Computed values

## CF4* → CF3* + F* on Ir(211)
r²SCAN+rVV10//rev-vdW-DF2 results
remark: the same calculation in rev-vdW-DF2 missed its lab check; the barrier may be too low, as DFT didn't follow the whole path
forward activation barrier from the adsorbed reactant: 1.62 eV
Ea,app (from the gas-phase reactant): 1.34 eV

## SiClF3* dissociation to SiClF2* + F* over the hexagonal MoSi2(10-11) surface with Si termination
optB88-vdW//rev-vdW-DF2 results
remark: the same calculation in rev-vdW-DF2 missed its lab check
forward activation barrier from the adsorbed reactant: 0.95 eV
Ea,app (from the gas-phase reactant): 0.58 eV

## SiH2Cl* → SiHCl* + H* on Mo(110)
RPBE//rev-vdW-DF2 results
forward activation barrier from the adsorbed reactant: 0.13 eV

## reaction Ru(dmbd)(CO)3* → Ru(dmbd)(CO)2* + CO* on Ru(0001) precovered with 3.8 NH per nm², 1.59 nm² cell, dmbd: 2,3-dimethylbutadiene
RPBE//rev-vdW-DF2 results
forward activation barrier from the adsorbed reactant: 0.19 eV
Ea,app (from the gas-phase reactant): 0.11 eV

## TaBr2* → TaBr* + Br* on the N-terminated ε-TaN(10-11) surface
RPBE//rev-vdW-DF2 results
forward activation barrier from the adsorbed reactant: 0.10 eV

## CH3N(CH3)CH2CH2NCH3(ads) → CH3N(CH3)CH2CHNCH3(ads) + H(ads) on NiSi(111) with mixed Ni/Si termination
optB88-vdW//rev-vdW-DF2 results
remark: the same calculation in rev-vdW-DF2 missed its lab check
forward activation barrier from the adsorbed reactant: 1.30 eV

## decomposition of adsorbed Al(Me-amd)I2 into adsorbed Al(Me-amd)I and one iodine adatom on the Al/Co-terminated (110) surface of CoAl, Me-amd: N,N'-dimethylacetamidinate
r²SCAN+rVV10//rev-vdW-DF2 results
remark: the same calculation in rev-vdW-DF2 missed its lab check; an adsorbate has partly split; the slab's lower magnetic state isn't used
forward activation barrier from the adsorbed reactant: 0.21 eV

## dissociation of adsorbed SiHI2 into SiI2* and H* on Si-terminated C54 TiSi2(111)
optB88-vdW//rev-vdW-DF2 results
remark: the same calculation in rev-vdW-DF2 missed its lab check
forward activation barrier from the adsorbed reactant: 0.32 eV